{"compound": "clean (10-10) facet of Ru", "system": "reaction Hf(NMe2)4 → C8H23HfN4* + H* (by C-H scission; Hf(NMe2)4 = tetrakis(dimethylamido)hafnium) at a full inhibitor layer of (dimethylamino)trimethylsilane (bound by SiMe3(NMe2) → SiC5H14N* + ½ H2; 2.2 per nm²), less one molecule per cell,, 0.92 nm² cell, gas at 10 Pa", "method": "transition-state theory on optB88-vdW//r2SCAN+rVV10", "remark": "not checked against measurements; assumes that the H is carried off; crowded by its periodic images; its electronic state is in doubt; r2SCAN+rVV10's magnetism here may be an artefact; with estimated vibrations", "log10 of the net rate per site in s⁻¹ at 150 °C, ignoring competing reactions": 3.1, "log10 of the net rate per site in s⁻¹ at 250 °C, ignoring competing reactions": 2.0, "log10 of the net rate per site in s⁻¹ at 350 °C, ignoring competing reactions": 0.6}
{"compound": "bare C54-phase TiSi2(001)", "system": "reaction Si(nPr)(OMe)3 → C6H15O3Si* + H* (by C-H scission; Si(nPr)(OMe)3 = trimethoxy(propyl)silane), 1.57 nm² cell, gas at 10 Pa", "method": "transition-state theory on rev-vdW-DF2//r2SCAN+rVV10", "remark": "this method missed its lab check on sticking probabilities; a lower, reacted state exists; assumes that the H is carried off; includes a rearrangement of the surface; the slab has a lower form", "log10 of the net rate per site in s⁻¹ at 150 °C, ignoring competing reactions": 3.3, "log10 of the net rate per site in s⁻¹ at 250 °C, ignoring competing reactions": 4.2, "log10 of the net rate per site in s⁻¹ at 350 °C, ignoring competing reactions": 4.2, "log10 of the net rate per site in s⁻¹ at 450 °C, ignoring competing reactions": 3.8}
{"compound": "amorphous HfO2 with 6.7 OH per nm²", "system": "reaction O-[C3H9Si]* + LaCp3 → O-La(C5H5)2* + [C3H9Si]C5H5 (LaCp3 = tris(cyclopentadienyl)lanthanum) at a full inhibitor layer of (dimethylamino)trimethylsilane (bound by SiMe3(NMe2) + H* → SiC3H9* + C2H7N; 2.5 per nm²), 1.19 nm² cell, gas at 10 Pa", "method": "transition-state theory on ωB97M-V//r2SCAN+rVV10", "remark": "not checked against measurements; one patch of a glass that a learned potential made; with estimated vibrations", "log10 of the net rate per site in s⁻¹ at 150 °C, ignoring competing reactions": -25.5, "log10 of the net rate per site in s⁻¹ at 250 °C, ignoring competing reactions": -20.3, "log10 of the net rate per site in s⁻¹ at 350 °C, ignoring competing reactions": -17.4}
{"compound": "clean (110) facet of W", "system": "reaction [C2H6N]* + MoO2Br2 → Br* + [C2H6N]MoO2Br* at a full inhibitor layer of bis(dimethylamino)dimethylsilane (bound by SiMe2(NMe2)2 → SiC4H12N* + C2H6N*; 1.3 per nm²), 1.48 nm² cell, gas at 10 Pa", "method": "transition-state theory on r2SCAN+rVV10", "remark": "not checked against measurements; with estimated vibrations", "log10 of the net rate per site in s⁻¹ at 250 °C, ignoring competing reactions": 4.1, "log10 of the net rate per site in s⁻¹ at 400 °C, ignoring competing reactions": 4.1, "log10 of the net rate per site in s⁻¹ at 550 °C, ignoring competing reactions": 4.0}
{"compound": "TiN (100), bare", "system": "reaction Mo(CO)6 → Mo(CO)5* + CO* at a full inhibitor layer of octylphosphonic acid (bound by OctPO3H2 → PC8H18O3* + ½ H2; 5.0 per nm²), less one molecule per cell,, 1.78 nm² cell, gas at 10 Pa", "method": "transition-state theory on r2SCAN+rVV10", "remark": "not checked against measurements; a surface atom is drawn up, over an unknown barrier; from a constrained structure, not a true saddle; its electronic state is in doubt; the final products' energy is unknown; with estimated vibrations", "log10 of the net rate per site in s⁻¹ at 150 °C, ignoring competing reactions": -78.4, "log10 of the net rate per site in s⁻¹ at 250 °C, ignoring competing reactions": -63.8, "log10 of the net rate per site in s⁻¹ at 350 °C, ignoring competing reactions": -53.8}
{"compound": "amorphous SiO2 with 4.1 OH/nm²", "system": "reaction O-H* + Ru(tmm)(CO)3 → O-Ru(CO)3(tmm·H)* (Ru(tmm)(CO)3 = tricarbonyl(trimethylenemethane)ruthenium) at a full inhibitor layer of benzoic acid (bound by PhCOOH + OH* → C7H5O2* + H2O; 3.4 per nm²), 1.45 nm² cell, gas at 10 Pa", "method": "transition-state theory on ωB97M-V//r2SCAN+rVV10", "remark": "not checked against measurements; from a constrained structure, not a true saddle; one patch of a glass that a learned potential made; other bonds change too; the final products' energy is unknown; the slab has a lower form; with estimated vibrations", "log10 of the net rate per site in s⁻¹ at 150 °C, ignoring competing reactions": -29.6, "log10 of the net rate per site in s⁻¹ at 250 °C, ignoring competing reactions": -24.2, "log10 of the net rate per site in s⁻¹ at 350 °C, ignoring competing reactions": -20.6}
{"compound": "bare amorphous Al2O3 surface", "system": "reaction [C6H6N]* + Ru(tmm)(CO)3 → [C6H6N]Ru(tmm)(CO)2* + CO (Ru(tmm)(CO)3 = tricarbonyl(trimethylenemethane)ruthenium) at a full inhibitor layer of aniline (bound by aniline → C6H6N* + H*; 2.7 per nm²), 1.11 nm² cell, gas at 10 Pa", "method": "transition-state theory on r2SCAN+rVV10", "remark": "not checked against measurements; an unconfirmed saddle; one patch of a glass that a learned potential made; with estimated vibrations", "log10 of the net rate per site in s⁻¹ at 150 °C, ignoring competing reactions": -15.0, "log10 of the net rate per site in s⁻¹ at 250 °C, ignoring competing reactions": -12.0, "log10 of the net rate per site in s⁻¹ at 350 °C, ignoring competing reactions": -10.0}
{"compound": "clean (110) facet of Mo", "system": "reaction C5H15N2Si* → CH3* + C4H12N2Si* at a full inhibitor layer of tris(dimethylamino)(methyl)silane (bound by SiMe(NMe2)3 → SiC5H15N2* + C2H6N*; 1.3 per nm²), 1.54 nm² cell", "method": "transition-state theory on optB88-vdW//r2SCAN+rVV10", "remark": "r2SCAN+rVV10 missed its lab check on layers' densities and losses; a higher saddle may lie on the way; faster ways of decomposing weren't searched; the product can fall back, so it assumes a further step that takes 1 s; the products may lie far above their lowest places; with estimated vibrations", "log10 of the net rate per site in s⁻¹ at 150 °C, ignoring competing reactions": -4.3, "log10 of the net rate per site in s⁻¹ at 250 °C, ignoring competing reactions": -3.6, "log10 of the net rate per site in s⁻¹ at 350 °C, ignoring competing reactions": -3.2, "log10 of the net rate per site in s⁻¹ at 450 °C, ignoring competing reactions": -2.9}